Simulation summary

compound, symmetry, method, result
cesium tetrathiotungstate (Cs2WS4), No. 62, r2SCAN+rVV10, Cs RMS displacement per axis at 0 K 0.050 Å; W RMS displacement per axis at 0 K 0.037 Å; S RMS displacement per axis at 0 K 0.065 Å
CuInSnSe4, I-4, r2SCAN+rVV10, Cu RMS displacement per axis at 0 K 0.055 Å; In RMS displacement per axis at 0 K 0.042 Å; Sn RMS displacement per axis at 0 K 0.040 Å; Se RMS displacement per axis at 0 K 0.045 Å
CuAg3F8, No. 166, r²SCAN, Ag RMS displacement per axis at 0 K 0.041 Å; Cu RMS displacement per axis at 0 K 0.038 Å; F RMS displacement per axis at 0 K 0.066 Å
Ba4Y2Cu6O13, Pmmm, r²SCAN, Ba RMS displacement per axis at 0 K 0.036 Å; Y RMS displacement per axis at 0 K 0.036 Å; Cu RMS displacement per axis at 0 K 0.041 Å; O RMS displacement per axis at 0 K 0.061 Å
GaSiS3, No. 162, r2SCAN+rVV10, Ga RMS displacement per axis at 0 K 0.048 Å; Si RMS displacement per axis at 0 K 0.048 Å; S RMS displacement per axis at 0 K 0.051 Å
ZnCaGeO4, No. 63, r²SCAN, Ca RMS displacement per axis at 0 K 0.046 Å; Zn RMS displacement per axis at 0 K 0.045 Å; Ge RMS displacement per axis at 0 K 0.036 Å; O RMS displacement per axis at 0 K 0.057 Å
MgAg2P2S6, No. 15, r2SCAN+rVV10, Ag RMS displacement per axis at 0 K 0.056 Å; Mg RMS displacement per axis at 0 K 0.062 Å; P RMS displacement per axis at 0 K 0.047 Å; S RMS displacement per axis at 0 K 0.054 Å
HfGe2, Cmcm, r²SCAN, Hf RMS displacement per axis at 0 K 0.030 Å; Ge RMS displacement per axis at 0 K 0.039 Å